Simulation summary

Calculations on N on S's site next to Ta on Mo's site in 2H-MoS2 (P63/mmc) (2H polytype, at the measured lattice, charge 0, Cs symmetry) with DFT-PBEsol yield an average N–Mo bond length over 2 bonds to the defect N of 1.992 Å.